We ran MACE-MPA-0+D3(BJ) (machine-learned potential) on La₂ScSbTe₆ [Cm] and found that its G_VRH is 14.16 GPa, its Young's modulus (Voigt–Reuss–Hill average) is 36.24 GPa and its polycrystalline Poisson's ratio ν (Hill average) is 0.280. When Hf₂GaC [R3̄m] (-1.5% uniaxial strain along [11-20]) is calculated with DFT-PBEsol, the frequency of the lowest Γ-point optical mode (negative values denote imaginary frequencies) is 116.5 cm-1. We ran DFT (LDA) on TiSi₂C₃ [I4̄m2] (-0.75% uniaxial strain along [001]) and found that its energy difference ΔE with respect to the unstrained lattice is 0.529 meV/atom and its tension-positive uniaxial stress is -1.822 GPa. When BaMgCu₂ [R3̄m] is calculated with DFT (LDA), the heat of formation is -0.03 eV per atom. We ran DFT-PBEsol on Zn₂VN₃ [Cmc2₁] and found that its volume is 11.3 Å³ per atom. We ran WC on cubic CdSe [F4̄3m] and found that its theoretical energy band gap is 0.42 eV. As measured, it has a band gap of 1.7 eV (sphalerite, 300 K, direct). When SrMgZnGa₂ [I4̄m2] (-0.75% biaxial strain in the (110) plane) is calculated with hybrid DFT (HSE06), the volume is 22.3 Å³ per atom. When Sr₄PbS₅ [I4/m] is calculated with mBEEF, the heat of formation is -2.05 eV per atom. When ordered Sn₀.₅Si₀.₅O₂ [I4₁/a] is calculated with hybrid DFT (HSE06), the theoretical Eg (direct) is 4.041 eV. We ran PET-OMat-S (machine-learned potential) on Sn2AsS [R-3m] (-3.6% uniaxial strain along [11-20]) and found that its frequency of the lowest Γ-point optical mode (negative values denote imaginary frequencies) is -26.49 cm-1. When CdZn₂HgSeTe₃ [Cm] (-1% biaxial strain in the (001) plane) is calculated with Stillinger-Weber (force field) (remark: without LO-TO splitting), the maximum zone-center phonon frequency (no LO-TO splitting) is 293 cm-1. When ZnPb₂HgS₄ [P4̄2m] is calculated with PET-OMat-S (machine-learned potential), the frequency of the lowest Γ-point optical mode (negative values denote imaginary frequencies) is 30.66 cm-1. We ran BEEF-vdW on ordered In₀.₇₅Ga₀.₂₅As [P4̄m2] (+1.5% biaxial strain in the (110) plane) and found that its frequency of the lowest Γ-point optical mode (negative values denote imaginary frequencies) is 42.42 cm-1. We ran DFT (r2SCAN) on CsGaS₂ [C2] (on the lattice of CsGaSe2) (remark: without LO-TO splitting) and found that its maximum zone-center phonon frequency (no LO-TO splitting) is 377 cm-1. When Cu3TaSe4 [P-43m] (on the lattice of Cu3AsSe4) is calculated with DFT (r2SCAN), the mean nearest-neighbour (NN) spacing is 2.402 Å and the mean bond length between the Ta site and its 4 nearest neighbours is 2.430 Å. We ran SG4 on Ca4AuZn [P4/mmm] and found that its volume is 29.0 Å³ per atom.